Computed values

Task: estimate the DFT-r2SCAN result for Fe5Rh6Pt (Cmmm).
Answer: electrons per atom (filled shells, Fe 3d) 6.4, band centre from the Fermi level (filled shells, Fe 3d) -3.81 eV, electrons per atom (filled shells, Rh 4d) 8.4, band centre from the Fermi level (filled shells, Rh 4d) -2.96 eV, electrons per atom (filled shells, Pt 5d) 9.0 and band centre from the Fermi level (filled shells, Pt 5d) -3.24 eV

Task: estimate the DFT-r2SCAN result for Y3Ga2 (P4/mbm).
Answer: states at the Fermi level per eV per atom of its element (Y 4d) 0.85, states at the Fermi level per eV per atom of its element (Ga 4s) 0.010 and states at the Fermi level per eV per atom of its element (Ga 4p) 0.51